crystal & system & theory & remark & result \\
\hline
gaseous Hf(vinyl)(NMe2)3 & name: tris(dimethylamido)(vinyl)hafnium & ωB97M-V//ωB97X-D3(BJ) & not checked against measurements & vertical IP 7.92 eV; adiabatic ionization energy 7.15 eV \\
gaseous RhCp(CO)(thf) & name: carbonyl(cyclopentadienyl)(tetrahydrofuran)rhodium & B2GP-PLYP-D3(BJ)//ωB97X-D3(BJ) & not checked against measurements & vertical IP 6.38 eV; adiabatic ionization energy 6.09 eV; AEA (anion consists of loosely bound fragments) 0.88 eV \\
gaseous MnCp(CO)2(N2) & name: dicarbonyl(cyclopentadienyl)(dinitrogen)manganese & PBE0-D3(BJ)//ωB97X-D3(BJ) & not checked against measurements & vertical IP 7.41 eV; anion vertical detachment energy (anion consists of loosely bound fragments) 1.64 eV \\
gaseous TeH(NHtBu) & name: (tert-butylamido)hydridotellurium & CCSD(T)//ωB97X-D3(BJ) & not checked against measurements & vertical IP 8.30 eV; AEA (anion consists of loosely bound fragments) 0.47 eV; anion vertical detachment energy (anion consists of loosely bound fragments) 2.41 eV \\